Calculations on Cs3AtO4 (Imm2) with r²SCAN+rVV10 yield an electron effective mass m* of 1.30 m_0.